At the PBEsol level, the neutral tin vacancy (VSn) (site 1 of 3) in tetragonal Sn4CuAg3La2 in P-4m2 (30-atom cell, μi = μi(pure element)) (remark: doubtful) shows a defect formation energy of 1.30 eV.